FeNbAs (P-62m)
functional: MS1
remark: not the ground state; doubtful: it relaxed to a cell whose proportions differ from the given one's by over 8%
volume: 14.3 Å³/atom

SiSSe (P2_1/c), -2% strain applied along the [001] axis
functional: rev-vdW-DF2
calculated smallest direct gap: 2.532 eV

Ta3MnO8 (Cm)
functional: HSE06
remark: not the ground state; doubtful: it includes the strain energy of another functional's geometry
energy of formation: -2.69 eV/atom

BiTiSc2O6 (R3)
functional: PBEsol
largest spin moment on one atom: 0.295 μB

C10H22Cl4Se2Sn (C2/c), pressure: 2 GPa
functional: rVV10
mean electron mass: 2.90 m_e

PtRhMo2 (Cmmm)
functional: TM
density of states within about 0.2 eV of the Fermi level: 0.719 states/eV per atom
mean Fermi velocity: 4.666 10⁵ m/s

Cu8Ag (R-3)
functional: EAM (force field)
bulk modulus: 115 GPa

NICl6 (P-42_1m)
functional: HSE06+D3
density: 2.392 g/cm³
mean distance to the nearest neighbour: 2.060 Å
lattice constant a: 9.671 Å
lattice constant c: 5.250 Å
mean distance from the N site to its 4 nearest neighbours: 1.775 Å